First-principles data

Mg3ZnO4 (space group Pmm2), neutral O vacancy (site 2 of 4), under +0.75% of biaxial strain in the (010) plane ({0001} on the underlying hexagonal axes), 32-atom cell, from the pure elements
functional: GGA-PBE
remark: doubtful: it includes the strain energy of another functional's geometry
E_form: 4.81 eV